DFT results

compound & space group & theory & remark & result \\
\hline
intermetallic La$_{2}$Pt$_{3}$Au$_{4}$ & Fmmm & r2SCAN & - & absorptive part of the interband relative permittivity at 0.5 eV 54; absorptive part of the interband relative permittivity at 0.75 eV 45; absorptive part of the interband relative permittivity at 1 eV 34; absorptive part of the interband relative permittivity at 1.25 eV 32; absorptive part of the interband relative permittivity at 1.5 eV 30; absorptive part of the interband relative permittivity at 2 eV 25 \\
Na$_{2}$Mn$_{2}$Br$_{7}$ (sodium manganese bromide) & C2/m & r2SCAN+U+rVV10 & - & electron band mass 1.10 m0 \\
ScNb5C3 & C2/m & r2SCAN & - & DOS at the Fermi level 0.40 per eV per atom \\
tetragonal Cs$_{2}$AgF$_{4}$ & - & r2SCAN & - & Ag local moment 0.56 μB \\
V4Mn5Al & P4/mmm & r2SCAN & - & DOS at the Fermi level 0.49 per eV per atom \\
FePdPtAg & P4mm & r2SCAN & - & density of states at the Fermi energy including spin-orbit interaction 0.47 per eV per atom \\
intermetallic TmMn$_{6}$Sn$_{6}$ & P6/mmm & r2SCAN & 4f moments left out & d ln M/d ln V 0.92; bulk modulus under hydrostatic loading 63.8 GPa \\
SrRh$_{12}$Si$_{6}$ (strontium rhodium silicide) & R-3m & r2SCAN & - & bulk modulus K 169 GPa \\
Sc$_{5}$In$_{2}$Si$_{2}$ (scandium indium silicide) & Cmce & r2SCAN & - & absorptive part of the interband relative permittivity at 0.5 eV 71; absorptive part of the interband relative permittivity at 0.75 eV 40; absorptive part of the interband relative permittivity at 1 eV 27; absorptive part of the interband relative permittivity at 1.25 eV 22; absorptive part of the interband relative permittivity at 1.5 eV 19; absorptive part of the interband relative permittivity at 2 eV 16 \\
orthorhombic BiMnO$_{3}$ & - & r2SCAN+U & - & valence-band effective DOS at 300 K 1.5e+20 cm⁻³; energy separation to the next valence band of the same spin 0.35 eV; energy distance to the opposite-spin VBM 0.73 eV \\
intermetallic Y$_{3}$Ru$_{2}$Ga$_{4}$ & C2/m & r2SCAN & - & hyperbolic window width 0.00 eV; interband ε$_{2}$ averaged over 800–2500 nm 40 \\
intermetallic ZrGaAl & P-6m2 & r2SCAN & - & 4d orbital population per Zr atom (occupied states) 3.2; band center ε_4d − E$_{F}$ of occupied Zr states -2.17 eV; 4s orbital population per Ga atom (occupied states) 0.9; band center ε_4s − E$_{F}$ of occupied Ga states -7.96 eV; 4p orbital population per Ga atom (occupied states) 2.4; band center ε_4p − E$_{F}$ of occupied Ga states -3.49 eV \\
intermetallic ErIrSn & P-62m & r2SCAN & - & volume per atom 20.6 Å^3/atom \\
Zn$_{2}$PuBr$_{8}$ (zinc plutonium bromide) & C2/m & HSE06 & - & calculated band gap E$_{g}$ 1.08 eV \\
intermetallic TiFeIr$_{2}$ & P4/mmm & r2SCAN & - & d ln M/d ln V 0.98; bulk modulus under hydrostatic loading 238 GPa \\
intermetallic Mo$_{4}$Al$_{17}$ & C2/c & r2SCAN & - & ρ × λ (worst axis) 69.6 ×10⁻¹⁶ Ω m² \\